DFT (r2SCAN) predicts that InGaTe [P21/m, No. 11] has a density of 5.86 g/cm3, a decomposition energy (negative if stable) of 112 meV per atom, a cohesive energy of the solid of 2.71 eV atom⁻¹ and a density of states at the Fermi energy of 0.04 per eV per atom.
DFT (r2SCAN) gives ScRuAl [I4mm] a density of 5.85 g/cm3, a decomposition energy (negative if stable) of 3 meV per atom, a cohesive energy of the solid of 5.33 eV atom⁻¹ and a density of states at the Fermi energy of 0.05 per eV per atom.
DFT (r2SCAN) gives KDyTiO4 [Pbcm, No. 57] a density of 5.55 g/cm3 and a decomposition energy (negative if stable) of -5 meV per atom.
DFT (r2SCAN) gives BaPd5As3 [Cmcm] a density of 8.69 g/cm3, a decomposition energy (negative if stable) of -39 meV per atom, a cohesive energy of the solid of 4.13 eV atom⁻¹ and a density of states at the Fermi energy of 0.39 per eV per atom.
DFT (r2SCAN) predicts that Ag2PdF4 [I4/mmm, No. 139] has a density of 6.30 g/cm3, a decomposition energy (negative if stable) of 39 meV per atom and a cohesive energy of the solid of 3.16 eV atom⁻¹.
r2SCAN+rVV10 gives MgAl2H8 (magnesium alanate) [P-3m1, No. 164] a density of 1.07 g/cm3, a decomposition energy (negative if stable) of 56 meV per atom and a cohesive energy of the solid of 2.62 eV atom⁻¹. Experimentally, MgAl2H8 (P-3m1) has a density of 1.1 g/cm³.
DFT (r2SCAN) gives Sr2(O2)F2 [C2/m, No. 12] a density of 4.38 g/cm3, a decomposition energy (negative if stable) of 17 meV per atom and a cohesive energy of the solid of 4.97 eV atom⁻¹.
r2SCAN+rVV10 gives TlCe2O2 [I4/mmm, No. 139] a density of 8.00 g/cm3, a decomposition energy (negative if stable) of -23 meV per atom, a cohesive energy of the solid of 5.96 eV atom⁻¹ and a density of states at the Fermi energy of 0.94 per eV per atom.
DFT (r2SCAN) predicts that PbSnTe2 [P4/mmm] has a density of 7.15 g/cm3, a decomposition energy (negative if stable) of 6 meV per atom and a cohesive energy of the solid of 3.02 eV atom⁻¹.
DFT (r2SCAN) gives U3Ni3Sb4 [I-43d] a density of 10.89 g/cm3, a decomposition energy (negative if stable) of -99 meV per atom and a cohesive energy of the solid of 4.70 eV atom⁻¹.
DFT (r2SCAN) gives NiFe2Se4 [C2/m, No. 12] a density of 6.32 g/cm3 and a cohesive energy of the solid of 3.74 eV atom⁻¹.
DFT (r2SCAN) predicts that Li2SnN2 [I-42d] has a density of 4.52 g/cm3, a decomposition energy (negative if stable) of 8 meV per atom and a cohesive energy of the solid of 3.57 eV atom⁻¹.
DFT (r2SCAN) predicts that LaMg6Zn4 [P-6m2] has a density of 4.04 g/cm3, a decomposition energy (negative if stable) of 12 meV per atom, a cohesive energy of the solid of 2.01 eV atom⁻¹ and a density of states at the Fermi energy of 0.26 per eV per atom.
r2SCAN+D4 predicts that Er2AsCl2 [P-3m1, No. 164] has a density of 6.37 g/cm3, a decomposition energy (negative if stable) of -20 meV per atom and a density of states at the Fermi energy of 0.23 per eV per atom.
r2SCAN+rVV10 predicts that LiPdZn4 [Cmcm, No. 63] has a density of 7.61 g/cm3, a decomposition energy (negative if stable) of 11 meV per atom, a cohesive energy of the solid of 2.45 eV atom⁻¹ and a density of states at the Fermi energy of 0.24 per eV per atom.
r2SCAN+rVV10 gives Ag16Zn8CrSn7Te8S24 [Cm, No. 8] a density of 5.29 g/cm3, a decomposition energy (negative if stable) of 104 meV per atom, a cohesive energy of the solid of 3.30 eV atom⁻¹ and a density of states at the Fermi energy of 0.00 per eV per atom.
DFT (r2SCAN) predicts that CuGe2N3 [Cmc21, No. 36] has a density of 6.19 g/cm3 and a cohesive energy of the solid of 4.36 eV atom⁻¹.
DFT (r2SCAN) gives CuGaTeS [I212121, No. 24] a density of 5.35 g/cm3 and a cohesive energy of the solid of 3.45 eV atom⁻¹.
r2SCAN+rVV10 gives Th2Ge [I4/mcm, No. 140] a density of 10.76 g/cm3, a decomposition energy (negative if stable) of -8 meV per atom, a cohesive energy of the solid of 6.23 eV atom⁻¹ and a density of states at the Fermi energy of 0.59 per eV per atom.
DFT (r2SCAN) predicts that RbCu2(SO4)2(OH)·H2O [Cm] has a density of 3.65 g/cm3, a decomposition energy (negative if stable) of -4 meV per atom and a cohesive energy of the solid of 4.11 eV atom⁻¹.
DFT (r2SCAN) predicts that Sc2Te3 (scandium(III) telluride) [Fddd, No. 70] (no spin) has a density of 5.17 g/cm3 and a cohesive energy of the solid of 4.41 eV atom⁻¹. In the lab, Sc2Te3 (hexagonal) shows a density of 5.29 g/cm³ (298 K). In the lab, Sc2Te3 (phase not stated) shows a cohesive energy of 4.38 eV per atom (heats of formation).
DFT (r2SCAN) predicts that MoP [P-6m2] has a density of 7.31 g/cm3, a decomposition energy (negative if stable) of -114 meV per atom, a cohesive energy of the solid of 5.22 eV atom⁻¹ and a density of states at the Fermi energy of 0.37 per eV per atom. Experimentally, it has a density of 7.5 g/cm³.
DFT (r2SCAN) predicts that Ba2SrPd [Immm, No. 71] has a density of 3.98 g/cm3, a decomposition energy (negative if stable) of -11 meV per atom, a cohesive energy of the solid of 2.86 eV atom⁻¹ and a density of states at the Fermi energy of 0.53 per eV per atom.
DFT (r2SCAN) predicts that NiPdGe [P4/nmm] has a density of 9.75 g/cm3, a decomposition energy (negative if stable) of -45 meV per atom, a cohesive energy of the solid of 4.65 eV atom⁻¹ and a density of states at the Fermi energy of 0.15 per eV per atom. In the lab, it shows a density of 9.74 g/cm³ (PbFCl type, X-ray density, X-ray diffraction).
DFT (r2SCAN) gives LaAuZn3 [Cmcm] a density of 8.85 g/cm3, a decomposition energy (negative if stable) of 10 meV per atom, a cohesive energy of the solid of 2.85 eV atom⁻¹ and a density of states at the Fermi energy of 0.80 per eV per atom.
DFT (r2SCAN) gives FeRh6B3 [Cm, No. 8] a density of 10.27 g/cm3, a decomposition energy (negative if stable) of 40 meV per atom, a cohesive energy of the solid of 5.88 eV atom⁻¹ and a density of states at the Fermi energy of 0.68 per eV per atom.
DFT (r2SCAN) predicts that Co16Si15P [Fm-3m, No. 225] has a density of 6.83 g/cm3, a decomposition energy (negative if stable) of 194 meV per atom, a cohesive energy of the solid of 4.95 eV atom⁻¹ and a density of states at the Fermi energy of 0.21 per eV per atom.
DFT (r2SCAN) gives CuS2 (copper disulfide) [Pnnm, No. 58] a density of 4.32 g/cm3, a decomposition energy (negative if stable) of 7 meV per atom, a cohesive energy of the solid of 3.46 eV atom⁻¹ and a density of states at the Fermi energy of 0.42 per eV per atom. Experimentally, CuS2 (pyrite type, Pa-3) has a density of 4.24 g/cm³.
DFT (r2SCAN) predicts that K2In4O7 [P-31m] has a density of 5.43 g/cm3, a decomposition energy (negative if stable) of 58 meV per atom and a cohesive energy of the solid of 4.17 eV atom⁻¹.
r2SCAN+U predicts that YMoO3 [Pnma, No. 62] has a density of 6.25 g/cm3 and a decomposition energy (negative if stable) of -11 meV per atom.
DFT (r2SCAN) gives Sr2PdSn6 [Cmce] a density of 6.42 g/cm3, a decomposition energy (negative if stable) of 9 meV per atom, a cohesive energy of the solid of 3.55 eV atom⁻¹ and a density of states at the Fermi energy of 0.30 per eV per atom.
r2SCAN+rVV10 gives SnGe2O6 [Pbcn, No. 60] a density of 6.70 g/cm3 and a cohesive energy of the solid of 5.07 eV atom⁻¹.